First-principles data

Crystal & Symmetry & Method & Density of states within about 0.2 eV of the Fermi level [states/eV per atom] \\
\hline
Au$_3$InSnBi & R3 & OFR2 & 0.414 \\